First-principles data

MACE-MPA-0 (machine-learned potential) gives a freestanding sheet of hafnium triselenide (remark: without LO-TO splitting) a highest phonon wavenumber at q = 0 (without LO–TO splitting) of 208 1/cm.
PBEsol predicts that Ag₂H (P3̄m1) (remark: without LO-TO splitting) has a highest phonon wavenumber at q = 0 (without LO–TO splitting) of 453 1/cm.
PBE predicts that calcite-type ScBO3 (R-3c) (remark: without LO-TO splitting) has a highest phonon wavenumber at q = 0 (without LO–TO splitting) of 1191 1/cm.
SevenNet-l3i5 (machine-learned potential) predicts that CdF₃H₃Sn (Pmmm) (remark: without LO-TO splitting) has a highest phonon wavenumber at q = 0 (without LO–TO splitting) of 1589 1/cm.